DFT results

Mo2Ag2Cu (I4mm, #107), uniaxially strained by +1.6% along [001] by revTPSS → calculated energy gap 0.0 eV